Computed values

EAM (force field) gives tetragonal FeCo2Pt in P4/mmm, No. 123 an elastic constant C44 of 88.28 GPa, a Poisson's ratio (Hill average) of 0.378, a longitudinal speed of sound in a polycrystal of 4.375 km/s, a transverse speed of sound in a polycrystal of 1.937 km/s and an elastic Debye temperature of 285.3 K.
SevenNet-l3i5 (machine-learned potential) gives AuSnSb in P3m1 an elastic constant C44 of 18.46 GPa, a Poisson's ratio (Hill average) of 0.415, a longitudinal speed of sound in a polycrystal of 2.693 km/s, a transverse speed of sound in a polycrystal of 1.028 km/s and an elastic Debye temperature of 117.3 K.